Computed values

Within DFT-r2SCAN, GdBiO3 (P63cm) is found to have a formation energy of -2.4 eV per atom.